Computed values

Formula  Case  Method  Remark  Result
In-As bond oxidation in an aqueous medium with Br₂ as the oxidizing agent (InAs represented by an In(OH)₂(H₂O)-AsH₂ cluster)  3 further explicit waters, etchant at 1 mol/L, multistep oxidation  ωB97M-V/C-PCM//B3LYP-D4  this method missed its lab check; no saddle was found, so a constrained structure stands in for it; in ωB97M-V/SMD it lies below a neighboring minimum, so is no barrier from that side; includes the metal's uptake of water; the metal may hold too few waters  Gibbs energy of the first transition state relative to the separated reactants (As-Br forms and Br-Br breaks, 25 °C) 3.6 kJ/mol; Gibbs energy of the second transition state relative to the separated reactants (As-Br forms and In-As breaks, 25 °C) -170.5 kJ/mol
aqueous Si(GeH₃)₂F-GeH₃ + HF₂⁻ reaction (Si–Ge cleavage, SiGe cluster model)  3 further explicit waters, etchant at 1 mol/L, associative path  ωB97M-V/SMD//B3LYP-D4  this method missed its lab check; no saddle was found, so a constrained structure stands in for it  ΔG‡(TS1) vs. separated reactants (Si–F formation, 25 °C) 40.3 kJ/mol; ΔG(isolated reactants → transition state 2) for cleavage of the Si–Ge bond at 25 °C 55.0 kJ/mol; ΔG(separated reactants → TS3, 25 °C) for Si–F formation coupled with 2 H transfers 50.2 kJ/mol
Si–Si oxidation reaction between the HO₂⁻ anion and the SiH(SiH₃)F–SiH₃ molecular cluster model of silicon in water  3 further explicit waters, etchant at 1 mol/L, multistep oxidation  DLPNO-CCSD(T)/CBS//B3LYP-D4 plus ωB97M-V/SMD solvation  this method missed its lab check; no saddle was found, so a constrained structure stands in for it  ΔG‡(TS1) vs. separated reactants (Si–O formation, 25 °C) 26.5 kJ/mol
wet-etch step in which aqueous F⁻ breaks the Ge-Si bond of the SiGe cluster model GeF₃-SiH₃  3 further explicit waters, etchant at 1 mol/L, associative path  LC-ωPBE-D3(BJ)/SMD//B3LYP-D4  this method missed its lab check; no saddle was found, so a constrained structure stands in for it; in ωB97M-V/SMD it lies below a neighboring minimum, so is no barrier from that side  ΔG‡(TS1) vs. separated reactants (Ge–F formation, 25 °C) 38.7 kJ/mol
the aqueous cleavage of the Ge-H bond of Ge(GeH3)2F-H (a cluster model of germanium) by HF2⁻  3 further explicit waters, etchant at 1 mol/L, associative path  ωB97M-V/SMD//B3LYP-D4  this method missed its lab check; no saddle was found, so a constrained structure stands in for it  ΔG‡(TS1) vs. separated reactants (Ge–F formation, 25 °C) 31.9 kJ/mol
aqueous oxidation of the Si-H bond of Si(SiH3)(CH3)(OH)-H (a cluster model of silicon with carbon) by HO2⁻  3 further explicit waters, etchant at 1 mol/L, multistep oxidation  LC-ωPBE-D3(BJ)/SMD//B3LYP-D4  this method missed its lab check; no saddle was found, so a constrained structure stands in for it  ΔG‡(TS1) vs. separated reactants (Si–O formation, 25 °C) 30.4 kJ/mol
H₃PO₄-induced splitting of Ga(OH)₂(H₂O)-AsH₂ (GaAs model cluster) at its Ga–As bond under aqueous conditions  1 further explicit water, etchant at 1 mol/L, a path on which the metal first binds the new group  ωB97M-V/SMD//B3LYP-D4  this method missed its lab check; includes the metal's uptake of water; the metal may hold too few waters  ΔG‡(TS1) vs. separated reactants (Ga–O formation, 25 °C) 10.8 kJ/mol; free energy of intermediate 1 (bond not yet cleaved, new ligand other than water bound to the metal) at 25 °C with respect to the separated reactants -37.1 kJ/mol; ΔG(TS2, 2 H transfers) vs. separated reactants at 25 °C 30.2 kJ/mol; Gibbs energy of the 2nd intermediate with respect to the infinitely separated reactants at 25 °C (bond retained, new group other than water coordinated to the metal) -1.1 kJ/mol; G_rel of the product complex (25 °C, reference: infinitely separated reactants) -26.5 kJ/mol
the aqueous cleavage of the Si-Si bond of SiH(OSiH3)2-SiH3 (a cluster model of silicon's native oxide) by OH⁻  3 further explicit waters, etchant at 1 mol/L, associative path  ωB97M-V/SMD//B3LYP-D4  this method missed its lab check; in ωB97M-V/SMD it lies below a neighboring minimum, so is no barrier from that side  Gibbs free energy difference ΔG at 25 °C of transition state 1 (Si-O formation accompanied by H transfer) with respect to the sum of the isolated reactants 35.7 kJ/mol; ΔG‡ for H transfer via TS3 measured from the separated reactants at 25 °C -21.6 kJ/mol
the aqueous cleavage of the In-As bond of In(OH)2(H2O)-AsH2 (a cluster model of InAs) by H2SO4  3 further explicit waters, etchant at 1 mol/L, its parts already together, a path on which the metal first binds the new group  ωB97M-V/SMD//B3LYP-D4  this method missed its lab check; a structure keeps a stray imaginary mode; includes the metal's uptake of water; the metal may hold too few waters  ΔG‡(TS1) vs. separated reactants (In–O formation, 25 °C) -57.4 kJ/mol
aqueous reaction of water with the SiGe model cluster GeF₃-SiH₃ that breaks the Ge–Si bond  3 further explicit waters, in pure water, associative path  LC-ωPBE-D3(BJ)/SMD//B3LYP-D4  this method missed its lab check; no saddle was found, so a constrained structure stands in for it  ΔG‡(TS1) vs. separated reactants (Ge–O formation, 25 °C) 18.8 kJ/mol
aqueous-phase H₂O₂ oxidation of the Si(OH)₂F-SiH₃ cluster model of Si at its Si-Si bond  3 further explicit waters, etchant at 1 mol/L, multistep oxidation  ωB97M-V/C-PCM//B3LYP-D4  this method missed its lab check; in ωB97M-V/SMD it lies below a neighboring minimum, so is no barrier from that side  Gibbs free energy difference ΔG at 25 °C of transition state 1 (Si-O formation accompanied by H transfer) with respect to the sum of the isolated reactants 45.5 kJ/mol
neutral hydrolysis of the Si-O bond in the silicon oxynitride cluster model Si(NHSiH₃)(OSiH₃)(OH)-OSiH₃ in water  3 further explicit waters, in pure water, associative path  ωB97M-V/SMD//B3LYP-D4  this method missed its lab check; in ωB97M-V/SMD it lies below a neighboring minimum, so is no barrier from that side  ΔG‡(TS1) vs. separated reactants (Si–O formation, 25 °C) 45.6 kJ/mol; ΔG(separated reactants → TS2) at 25 °C (H transfer) 78.0 kJ/mol; ΔG‡ for H transfer via TS3 measured from the separated reactants at 25 °C 79.0 kJ/mol; fourth transition-state free energy with respect to infinitely separated reactants (silicon–oxygen bond cleavage, 25 °C) 71.9 kJ/mol